Calculated properties

Task: estimate the r2SCAN result for Ca2Ir3PtSi4 (space group P-4m2).
Answer: interband imaginary permittivity ε″ at 3 eV 10 and interband imaginary permittivity ε″ at 5 eV 6.1

Q: What does r2SCAN give for La2Au7Al3 (space group P2/m)?
A: The interband imaginary permittivity ε″ at 3 eV is 9.0 and the interband imaginary permittivity ε″ at 5 eV is 7.2.

Q: What does r2SCAN give for BaAu6Ge3 (space group R3)?
A: The interband imaginary permittivity ε″ at 0.5 eV is 83, the interband imaginary permittivity ε″ at 0.75 eV is 41, the interband imaginary permittivity ε″ at 1 eV is 36, the interband imaginary permittivity ε″ at 1.25 eV is 29, the interband imaginary permittivity ε″ at 1.5 eV is 25 and the interband imaginary permittivity ε″ at 2 eV is 24.

Task: estimate the r2SCAN result for AsBiHfZr (space group P63mc).
Answer: interband imaginary permittivity ε″ at 3 eV 20 and interband imaginary permittivity ε″ at 5 eV 9.2